DFT results

We ran DFT (r2SCAN) on Ni2MgLa2 (P4/mbm, no. 127) and found that its La 5d PDOS per atom integrated over occupied states is 2.6, its occupied La 5d band center relative to the Fermi level is -1.93 eV, its La 4f PDOS per atom integrated over occupied states is 0.2, its occupied La 4f band center relative to the Fermi level is -1.38 eV, its Ni 3d PDOS per atom integrated over occupied states is 8.9 and its occupied Ni 3d band center relative to the Fermi level is -1.67 eV.

We ran r²SCAN+U+rVV10 on Ca5Mn3Cl16 (Cm) and found that its Mn 3d PDOS per atom integrated over occupied states is 5.2, its Mn 3d-band center vs. VBM (occupied states) is -2.66 eV, its Cl 3p PDOS per atom integrated over occupied states is 5.7 and its Cl 3p-band center vs. VBM (occupied states) is -2.07 eV.

We ran DFT (r2SCAN) on bcc Rb and found that its Rb 4p PDOS per atom integrated over occupied states is 6.0 and its occupied Rb 4p band center relative to the Fermi level is -13.67 eV.

We ran DFT (r2SCAN) on La2MgSi2 (P4/mbm) and found that its La 5d PDOS per atom integrated over occupied states is 2.3, its occupied La 5d band center relative to the Fermi level is -1.88 eV, its La 4f PDOS per atom integrated over occupied states is 0.1, its occupied La 4f band center relative to the Fermi level is -1.40 eV, its Si 3p PDOS per atom integrated over occupied states is 3.1 and its occupied Si 3p band center relative to the Fermi level is -2.13 eV.